Task: estimate the HISS result for L12 Mn3Ge (remark: doubtful; without LO-TO splitting).
Answer: top zone-centre optical mode 224 cm⁻¹